First-principles data

crystal, symmetry, case, theory, remark, result
clean Rh(111), -, "band of the bend of CH bonded to two C and Co (mixed with the C-C stretch of CH bonded to two C and Co; the highest in wavenumber of 6 such; 2 modes per cell) at the reacting site after the step CoCp(CO)2 → Co(C5H5)(CO)* + CO*, 1.0 nm² cell", rev-vdW-DF2, such values missed their lab check in r2SCAN+rVV10; the product may have lower forms, mean harmonic wavenumber weighted by IR intensity 1402 cm-1
α-cristobalite SiO₂(101) slab bearing 4.9 single silanols (≡Si-OH) per square nanometer of surface, -, "band of the Si-O stretch of OH bonded to Si (mixed with the motion of the slab's own bonds; bend of OH bonded to Si; the 2nd highest in wavenumber of 3 such; 2 modes per cell) at the reacting site after the step O-H* + Si(nPr)(OMe)3 → O-Si(OMe)3* + C3H8, 1.6 nm² cell", GGA-PBEsol, such values missed their lab check in r2SCAN+rVV10; the product may have lower forms, mean harmonic wavenumber weighted by IR intensity 950 cm-1
4H-SiC, P6₃mc, "Mg atom occupying a Si lattice site, 4H polytype, charge +1, C3v symmetry, local vibrational mode: the highest of 3, mostly of atoms other than the defect's Mg, 2-fold degenerate, in a phonon gap", RPBE at r2SCAN's lattice, "its lab check passed, but had no case like this", harmonic vibrational frequency 658 cm-1
2H-MoS₂, -, "complex formed by a Se atom occupying a S lattice site and a C atom occupying a S lattice site, 2H polytype, at the measured lattice, charge 0, C3v symmetry, local vibrational mode: the 2nd highest of 3", RPBE, -, harmonic vibrational frequency 583 cm-1
a-InGaZnO₄ terminated by OH at an areal density of 6.9 nm⁻², -, "band of the Si-O stretch of O bonded to Ga and Si (mixed with the Ga-O stretch of O bonded to Ga and Si; one mode per cell) at the reacting site before the step O-H* + O-SiMe2(NMe2)* → (O)2SiMe2* + HNMe2 (earlier: SiMe2(NMe2)2 binds at O-H and loses NMe2 as HNMe2), 1.2 nm² cell", GGA-PBEsol, "such values missed their lab check in r2SCAN+rVV10; one small patch, and a learned potential made the glass", harmonic frequency 988 cm-1
hydroxylated α-Al₂O₃(0001) surface with 15.3 bridging OH groups per nm², -, "band of the antisymmetric C-H stretch of CH3 bonded to Al (4 modes per cell) at the reacting site after the step O-SiMe3* + AlMe3 → O-AlMe2* + SiMe4 (earlier: SiMe3(NMe2) binds at O-H and loses NMe2 as HNMe2), 1.4 nm² cell", rev-vdW-DF2, such values missed their lab check in r2SCAN+rVV10; the product may have lower forms, mean harmonic wavenumber weighted by IR intensity 2973 cm-1
"hydroxylated m-HfO₂(-111) surface (OH coverage: 2.3 nm⁻² terminal, 2.3 nm⁻² bridging)", -, "gain peak (mostly the C-H stretch of CH2 bonded to C and Ga) in the infrared difference spectrum (after less before, reacting groups only, field normal to the surface, 20 cm-1 line width) of the step O-H* + GaEt3 → O-GaEt2* + C2H6, 1.3 nm² cell", r2SCAN+rVV10, such values missed their lab check in r2SCAN+rVV10; the product may have lower forms, harmonic frequency 2940 cm-1
rutile GeO₂, -, "complex formed by a Si atom occupying a Ge lattice site and a F atom occupying an O lattice site, charge +1, C2v symmetry, local vibrational mode: the 2nd highest of 2, in a phonon gap", RPBE at r2SCAN's lattice, "its lab check passed, but had no case like this; may lie within the host's longitudinal optical band", harmonic vibrational frequency 479 cm-1
bare anatase TiO2(101), -, "band of the Mo-O stretch of O bonded to Mo and Ti (one mode per cell) at the reacting site after the step MoO2Cl2 → MoO2Cl* + Cl*, 1.2 nm² cell", rev-vdW-DF2, such values missed their lab check in r2SCAN+rVV10; the product may have lower forms, harmonic frequency 855 cm-1
"β-Si₃N₄(10-10) (NH₂: 4.5 nm⁻², NH: 4.5 nm⁻²)", -, "band of the Si-N stretch of NH2 bonded to Si (2 modes per cell) at the reacting site after the step N-H* + HfCl4 → N-HfCl3* + HCl, 1.3 nm² cell", rev-vdW-DF2, such values missed their lab check in r2SCAN+rVV10; the product may have lower forms, mean harmonic wavenumber weighted by IR intensity 779 cm-1
monoclinic ZrO2, P21/c, "N on O's site next to Sc on Zr's site, charge +1, at a 3-fold site of O, C1 symmetry, local vibrational mode: the only one, mainly a stretch of O-N", RPBE at r2SCAN's lattice, "its lab check passed, but had no case like this", harmonic vibrational frequency 969 cm-1
diamond-cubic Ge, -, "complex formed by a substitutional N impurity and a substitutional C impurity, at the measured lattice, charge -3, C1 symmetry, local vibrational mode: the 3rd highest of 5, mainly a stretch of Ge-N", RPBE, -, "harmonic mode frequency ω (64-site supercell, Brillouin zone sampled at one point) 486 cm-1"
zinc-blende AlAs, F-43m, "vacancy of As next to interstitial H, charge 0, C2v symmetry, local vibrational mode: the highest of 7, an asymmetric Al-H-Al stretch", PBEsol at r2SCAN's lattice, "the cell may be too small; may depend on the cell's size and k-points; rough, as the stretch pulls hard on its neighbours", harmonic vibrational frequency 1146 cm-1
(2×1) reconstruction of clean Si(001), -, "band of the symmetric Si-C stretch of C bonded to four Si (mixed with the motion of the slab's own bonds; skeletal bend at C bonded to four Si; one mode per cell) at the reacting site after the step SiH2Cl2(g) → SiHCl2* + H* (at the two atoms of one dimer (bare Si and bare C)), 2.4 nm² cell", GGA-PBEsol, the product may have lower forms, harmonic frequency 576 cm-1
cubic Y₂O₃, -, "complex formed by a Si atom occupying an Y lattice site and an Al atom occupying an Y lattice site, charge +1, C1 symmetry, local vibrational mode: the highest of 5, mainly a stretch of O-Si", r²SCAN, "its lab check passed, but had no case like this", "harmonic vibrational frequency 831 cm-1; harmonic LVM frequency ω with ³⁰Si instead of ²⁸Si as the defect Si atom 819 cm-1; ω_harm (¹⁶O→¹⁸O, one O at 1.66 Å from defect Si) 812 cm-1"
zinc-blende GaAs, F-43m, "complex formed by a Ga vacancy and a N atom occupying an As lattice site, charge -3, C3v symmetry, local vibrational mode: the highest of 2, 2-fold degenerate", r²SCAN, -, "harmonic vibrational frequency 620 cm-1; harmonic mode frequency ω (64-site supercell, Brillouin zone sampled at one point) 610 cm-1; harmonic wavenumber after ¹⁴N → ¹⁵N isotopic substitution at the defect N atom 601 cm-1"
clean Al(111), -, "band of the Al-Cl stretch of Cl bonded to Al and Mo (mixed with the motion of the slab's own bonds; the lower in wavenumber of 2 such; 2 modes per cell) at the reacting site after the step MoCl4* → MoCl3* + Cl* (earlier: MoCl5 dissociates at its bond to Cl), 1.1 nm² cell", r2SCAN+rVV10, such values missed their lab check in r2SCAN+rVV10; the product may have lower forms, mean harmonic wavenumber weighted by IR intensity 369 cm-1
"O/Ir(111) at θ = 1/4 ML, fcc hollow sites, (2×2)", -, "band of the bend of OH bonded to two Ir (mixed with the skeletal bend at CH bonded to two C and Ru; the lower in wavenumber of 2 such; one mode per cell) at the reacting site after the step Ru(EtCp)2 → C14H17Ru* + H* (Ru(EtCp)2 dissociates at a C-H bond of an ethyl's CH3), 1.0 nm² cell", rev-vdW-DF2, such values missed their lab check in r2SCAN+rVV10; the product may have lower forms, harmonic frequency 607 cm-1
clean Mo(110), -, "band of the rock of CH3 bonded to Pt (the lower in wavenumber of 2 such; one mode per cell) at the reacting site after the step Pt(MeCp)Me3 → Pt(MeCp)Me2* + Me*, 1.1 nm² cell", rev-vdW-DF2, "such values missed their lab check in r2SCAN+rVV10; other bonds also changed, which the equation doesn't show; the product may have lower forms", harmonic frequency 683 cm-1
cuprite (Cu₂O), -, "H at an interstitial site, charge +1, Cs symmetry, local vibrational mode: the highest of 6 found about its light atoms, mainly a stretch of O-H", HSE06 at r2SCAN's lattice, the structure may be metastable in r2SCAN, harmonic vibrational frequency 3616 cm-1
hydroxylated h-La₂O₃(0001) (10.0 OH nm⁻²), -, "band of the symmetric Si-C stretch of CH3 bonded to Si (one mode per cell) at the reacting site after the step O-H* + SiMe3(NMe2) → O-SiMe3* + HNMe2, 1.2 nm² cell", GGA-PBEsol, such values missed their lab check in r2SCAN+rVV10; one of several forms of this termination; the product may have lower forms, harmonic frequency 597 cm-1
zinc-blende InP, F-43m, "complex formed by a P-on-In antisite and a Be atom occupying an In lattice site, charge +1, Cs symmetry, local vibrational mode: the 10th highest of 14 found about its light atoms, in a phonon gap", r²SCAN, "its lab check passed, but had no case like this; further local modes may be missing; the cell may be too small", harmonic vibrational frequency 244 cm-1
monoclinic Ga₂O₃, -, "complex formed by interstitial O and an Al atom occupying a Ga lattice site, charge +1, at a 6-fold site of Ga and a 3-fold site of O, C1 symmetry, local vibrational mode: the only one, mainly a stretch of O-O", PBEsol at r2SCAN's lattice, "its lab check passed, but had no case like this", harmonic vibrational frequency 1118 cm-1
"AlN(10-10), with one NH2 on each top Al and one H on each top N", -, "band of the Hf-N stretch of NH bonded to Al and Hf (one mode per cell) at the reacting site after the step N-H* + N-Hf(NH2)3* → (N)2Hf(NH2)2* + NH3 (earlier: HfCl4 binds at N-H and loses Cl as HCl, then NH3 replaces the grafted group's Cl with NH2, releasing HCl (three times)), 0.9 nm² cell", r2SCAN+rVV10, "the product may have lower forms; less sure, as it couples to atoms that were held", harmonic frequency 573 cm-1
"zinc-blende ZnS(110) with 1 ML of H₂S (one per surface Zn), one-third dissociated into SH and H", -, "gain peak (mostly the antisymmetric C-H stretch of CH3 bonded to Si) in the infrared difference spectrum (after less before, reacting groups only, field normal to the surface, 20 cm-1 line width) of the step S-H* + SiMe3(NMe2) → S-SiMe3* + HNMe2, 1.2 nm² cell", r2SCAN+rVV10, the product may have lower forms, harmonic frequency 3095 cm-1
bare Ru(0001), -, "gain peak (mostly the umbrella of CH3 bonded to three Ru) in the infrared difference spectrum (after less before, reacting groups only, field normal to the surface, 20 cm-1 line width) of the step NMe2* → NMe* + CH3* (earlier: NMe2 is adsorbed alone), 1.0 nm² cell", r2SCAN+rVV10, such values missed their lab check in r2SCAN+rVV10; the product may have lower forms, harmonic frequency 1183 cm-1